Simulation summary

formula  space group  case  method  remark  largest displacement of a host atom [Å]
In7P6Sb  #160  neutral P self-interstitial, cell size N_atoms = 42  r2SCAN  -  1.570
La3GaO  P4/mmm  neutral Ga interstitial, 25-atom cell  r2SCAN  -  1.173
La3Rh9B2Ge  #164  neutral B self-interstitial, cell size N_atoms = 30  r2SCAN  -  0.495
Ba5Sr2Au2  #164  neutral Sr self-interstitial, cell size N_atoms = 36  r2SCAN  doubtful: the cell, or its vacuum, may be too small for this result  1.920